a free-standing (112) film of 8 cation layers cut from tetragonal (P42/nmc) HfO2, indexed on a 3.6 × 3.6 × 5.2 Å cell, with 5 H2O taken up on each face per 36 Å² cell by r2SCAN+rVV10 (remark: this method missed its lab check; the film left that phase as it relaxed, and what it became depends on the search) → adsorption energy per H₂O relative to the bare film (negative if favorable) -1.510 eV
slab model of the orthorhombic Pca21 ZrO₂ (001) surface (free-standing, 6 cation layers), polar axis [001], (1×2) surface cell of 53 Å² with 2 × (OH⁻ adsorbed on the P+ surface, H⁺ on the P− surface) by LDA on r2SCAN+rVV10 geometries (remark: not checked against measurements; rough, as the bare film leaves this phase) → reaction energy relative to the bare film per pair of charges added to the surfaces, with uptake of H₂O (negative if favorable) -2.399 eV
a free-standing (100) film of 8 cation layers cut from tetragonal (P42/nmc) Hf0.5Zr0.5O2, indexed on a 3.6 × 3.6 × 5.2 Å cell, Hf and Zr in alternate planes, with 2 H2O taken up on each face per 37 Å² cell by one-shot HSE06 on r2SCAN+rVV10 orbitals and geometries (remark: the same calculation in r2SCAN+rVV10 missed its lab check; rough, as the bare film leaves this phase) → adsorption energy per H₂O relative to the bare film (negative if favorable) -1.202 eV
free-standing wurtzite (P6_3mc) ZnO(0001) slab with 4 cation layers, 2×2 surface unit cell (36 Å²) with 2 each of OH⁻ and H⁺ adsorbed on the positive and negative sides, respectively by one-shot HSE06 on r2SCAN+rVV10 orbitals and geometries (remark: not checked against measurements; rough, as the bare film leaves this phase) → reaction energy relative to the bare film per pair of charges added to the surfaces, with uptake of H₂O (negative if favorable) -1.619 eV
free-standing wurtzite (P6_3mc) AlN(0001) slab with 2 cation layers, 2×2 in-plane cell, positive termination decorated with F⁻ and negative termination with H⁺, 3 of each per 33 Å² by LDA on r2SCAN+rVV10 geometries (remark: not checked against measurements; rough, as the bare film leaves this phase) → reaction energy relative to the bare film per pair of charges added to the surfaces, with uptake of HF (negative if favorable) -2.243 eV
free-standing wurtzite (P6_3mc) GaN(0001) slab with 2 cation layers, 2×2 cell, with 1 × (N³⁻ added on the positive face and N³⁻ taken off on the negative face) per 35 Å² cell, faces named by its polarization as cut by LDA on r2SCAN+rVV10 geometries (remark: not checked against measurements; the film left that phase as it relaxed, and what it became depends on the search; the phase may yet survive in DFT; rough, as the bare film leaves this phase) → (E − E_bare)/N for N charge pairs placed on the film's surfaces 4.692 eV